Simulation summary

With DFT (LDA), we obtain for CoSi (cobalt monosilicide) in P63/mmc, #194 (remark: doubtful: it includes the strain energy of another functional's geometry) an energy difference ΔE with respect to the P213 phase of 266.4 meV/atom.